## 3C-CSi (F-43m), vacancy on Si's site, net charge +2 e
PBEsol (partly with r2SCAN force constants) + T-matrix results
remark: not checked against measurements; the defect's scattering is probably a little low; a charged defect's resonance can depend on the cell's size; the change in the bonds probably reaches beyond the atoms calculated; rough, as its electronic state depends on the k-points; a lower structure may have been missed; this charge state may not be the stable one; sensitive to a small gap between the defect's levels
lowest resonant phonon-scattering frequency, sharp or broad, from the scattering phase shifts: 10 THz